First-principles data

Crystal  Symmetry  System  Method  Remark  Result
stannite Cu2GeHgS4  -  In incorporated on the Hg sublattice, 1-in-4 replacement  r2SCAN meta-GGA  -  a 5.548 angstrom; lattice parameter c 10.43 angstrom; mean dopant–neighbour distance over the 4 closest atoms 2.541 angstrom; per-atom volume change ΔV/V_0 0.870 %
HfO8SrV2  No. 164  -  r2SCAN meta-GGA  -  a 5.598 angstrom; lattice parameter c 6.880 angstrom
Pt5RhV2  No. 55  -  r2SCAN meta-GGA  doubtful  a 5.496 angstrom; lattice constant b 11.00 angstrom; lattice parameter c 3.857 angstrom
CsCl-type CoGa  -  Rh incorporated on the Ga sublattice, 1-in-16 replacement  r2SCAN meta-GGA  -  a 2.850 angstrom; mean dopant–neighbour distance over the 8 closest atoms 2.531 angstrom; per-atom volume change ΔV/V_0 0.637 %
Hf2Cu2Ga  P4/mbm  Li substituting for Ga, 1 in 6  r2SCAN meta-GGA  -  a 6.554 angstrom; lattice parameter c 3.829 angstrom; mean dopant–neighbour distance over the 4 closest atoms 2.560 angstrom; per-atom volume change ΔV/V_0 0.329 %
Mg2Rh2Sr  No. 139  Pb incorporated on the Mg sublattice, 1-in-10 replacement  r2SCAN meta-GGA  -  a 4.349 angstrom; lattice parameter c 11.22 angstrom; mean dopant–neighbour distance over the 4 closest atoms 2.694 angstrom; per-atom volume change ΔV/V_0 1.153 %
Nb3Si2  No. 127  Sn incorporated on the Nb sublattice (4-fold site), 1-in-18 replacement  r2SCAN meta-GGA  -  a 6.751 angstrom; lattice parameter c 3.493 angstrom; mean dopant–neighbour distance over the 4 closest atoms 2.730 angstrom; per-atom volume change ΔV/V_0 0.246 %
Ga7InS4Se4  No. 6  -  r2SCAN+D3(BJ)  -  a 6.415 angstrom; lattice constant b 3.702 angstrom; lattice parameter c 15.96 angstrom
4H-germanium  -  substitutional Mo atom (site 2 of 2), 1-in-32 replacement  r2SCAN meta-GGA  -  a 4.013 angstrom; lattice parameter c 13.18 angstrom; mean dopant–neighbour distance over the 4 closest atoms 2.493 angstrom; per-atom volume change ΔV/V_0 0.786 %
BrCl2Rb  No. 194  Te incorporated on the Br sublattice, 1-in-8 replacement  r2SCAN meta-GGA  -  a 5.327 angstrom; lattice parameter c 14.69 angstrom; mean dopant–neighbour distance over the 2 closest atoms 2.579 angstrom; per-atom volume change ΔV/V_0 0.244 %
CaFeMnSi2  No. 119  Al incorporated on the Fe sublattice, 1-in-5 replacement  r2SCAN meta-GGA  -  a 3.945 angstrom; lattice parameter c 10.54 angstrom; mean dopant–neighbour distance over the 4 closest atoms 2.503 angstrom; per-atom volume change ΔV/V_0 3.834 %
anatase titanium dioxide  No. 141  H incorporated on the O sublattice, 1-in-20 replacement  r2SCAN meta-GGA  -  a 3.793 angstrom; lattice parameter c 9.513 angstrom; mean dopant–neighbour distance over the 3 closest atoms 2.046 angstrom; per-atom volume change ΔV/V_0 0.077 %
tetragonal zirconia  -  Ag incorporated on the Zr sublattice, 6.25% Ag-doped  r2SCAN meta-GGA  -  a 3.613 angstrom; lattice parameter c 5.241 angstrom; mean dopant–neighbour distance over the 4 closest atoms 2.079 angstrom; per-atom volume change ΔV/V_0 0.837 %
Pd3Pt12V  No. 123  Au incorporated on the Pt sublattice (site 3 of 5), 2.08% Au-doped  r2SCAN meta-GGA  -  a 3.917 angstrom; lattice parameter c 15.70 angstrom; mean dopant–neighbour distance over the 12 closest atoms 2.813 angstrom; per-atom volume change ΔV/V_0 0.240 %
F6NiSn2  -  Ga incorporated on the Ni sublattice in a sheet, 1-in-4 replacement  r2SCAN meta-GGA  -  a 5.925 angstrom; geometric thickness (center to center of the outermost atoms) 1.923 angstrom; mean dopant–neighbour distance over the 6 closest atoms 1.913 angstrom; relative change in area per atom 2.190 %
Cu3In  No. 71  -  DFT (PBEsol)  -  a 4.244 angstrom; lattice constant b 4.250 angstrom; lattice parameter c 6.044 angstrom; crystal density 9.305 g/cm3; mean NN distance 2.604 angstrom; avg. distance from In to its 8 NNs 2.606 angstrom
CoRu  No. 156  Mn incorporated on the Co sublattice (site 1 of 5), 6.67% Mn-doped  DFT (PBEsol)  doubtful  a 2.617 angstrom; lattice parameter c 20.20 angstrom; mean dopant–neighbour distance over the 12 closest atoms 2.544 angstrom; per-atom volume change ΔV/V_0 0.168 %
Y3Fe2B2N3  I4/mmm  -  r2SCAN meta-GGA  -  a 3.440 angstrom; lattice parameter c 20.56 angstrom
B20 cobalt monosilicide  No. 198  Be incorporated on the Si sublattice, 25% Be-doped  r2SCAN meta-GGA  -  a 4.348 angstrom; mean dopant–neighbour distance over the 13 closest atoms 2.486 angstrom; per-atom volume change ΔV/V_0 -2.391 %
AuCu3-type Tl3U  -  La incorporated on the U sublattice, 1-in-8 replacement  DFT (PBEsol)  -  a 4.673 angstrom; mean dopant–neighbour distance over the 12 closest atoms 3.344 angstrom; per-atom volume change ΔV/V_0 1.130 %
Ge2MgSrZn2  -  thin (11-20)-oriented layer, film thickness ~9 Å, plane indexed on the ordered lattice  DFT (PBEsol)  -  a 7.422 angstrom; lattice constant b 7.612 angstrom; mean NN distance 2.656 angstrom; geometric thickness (center to center of the outermost atoms) 6.690 angstrom
Ba4AgIn  P4/mmm  -  r2SCAN meta-GGA  -  a 4.205 angstrom; lattice parameter c 15.76 angstrom; crystal density 4.601 g/cm3; mean NN distance 3.579 angstrom; closest atom–atom distance 3.542 angstrom
GeRhZr  No. 62  -  r2SCAN meta-GGA  -  a 6.627 angstrom; lattice constant b 3.999 angstrom; lattice parameter c 7.571 angstrom; crystal density 8.831 g/cm3; mean NN distance 2.605 angstrom; closest atom–atom distance 2.495 angstrom
C3Ga2Zr5  No. 12  Ta incorporated on the Zr sublattice (site 1 of 3), 1-in-15 replacement  r2SCAN meta-GGA  -  a 5.763 angstrom; lattice constant b 3.326 angstrom; lattice parameter c 16.84 angstrom; mean dopant–neighbour distance over the 6 closest atoms 2.320 angstrom; per-atom volume change ΔV/V_0 -1.315 %